Simulation summary

formula  space group  functional  remark  highest zone-center phonon [cm-1]
Mg3Pt7  C2/m, no. 12  EAM (force field)  without LO-TO splitting  432
Co2Ir  P-6m2, no. 187  PBEsol  not the ground state; without LO-TO splitting  285
LaPt3Sb  I4mm, no. 107  PBEsol  without LO-TO splitting  232
Cu2GaRhSc4  R-3m, no. 166  PET-OMat-S (machine-learned potential)  without LO-TO splitting  239
In2Sc3Te6  C2/m, no. 12  PBEsol  without LO-TO splitting  249
KLiSbTl  R3m, no. 160  PBEsol  without LO-TO splitting  362
As2BaIrMn  I-4m2, no. 119  PBEsol  not the ground state; without LO-TO splitting  251
BrH2Lu  R-3m, no. 166  rVV10  without LO-TO splitting  1265
CoRh2  P-3m1, no. 164  PBEsol  without LO-TO splitting  281
Ni2GeSi  P21/m  PBEsol  without LO-TO splitting  389
AsMnS4  C2/m, no. 12  rVV10  without LO-TO splitting  343
SrPt2GaAl  I-4m2  PBEsol  without LO-TO splitting  279
BiFrPb  Imm2, no. 44  PBEsol  without LO-TO splitting  105
Ge2MoSi2W  P4/mmm, no. 123  PBEsol  without LO-TO splitting  421
NOSbTh2  I-4m2, no. 119  PBEsol  without LO-TO splitting  489
InSbSn2  I-42d, no. 122  SevenNet-l3i5 (machine-learned potential)  without LO-TO splitting  159